First-principles data

Crystal  Space group  System  Functional  Remark  Isotropic ¹⁹⁷Au hyperfine coupling a [MHz]  Axial ¹⁹⁷Au hyperfine coupling b (A∥ = a + 2b) [MHz]
monoclinic ZrO2  P21/c  Au on Zr's site, charge 0, spin 1/2, about C1 symmetry, nucleus: Au with 4 O at 1.94 to 2.01 Å, part of the defect, 3.03 Å from the atom with the most spin  r²SCAN on HSE06 geometries  transition-metal guests' couplings missed their lab check; this charge is never the stable one  6.24  0.58